Simulation summary

Formula, Space group, Theory, Remark, Enthalpy of formation [eV atom⁻¹]
Fe7Pt6, "R-3m, #166", BEEF-vdW, doubtful: it includes the strain energy of another functional's geometry, -0.11
AuCu2Zn, "Pmmm, #47", r2SCAN, -, -0.09
PtZnIn, "F-43m, #216", PBEsol, -, -0.37
Nb3Pd2, I4/mmm, optB88-vdW, doubtful: it includes the strain energy of another functional's geometry, -0.24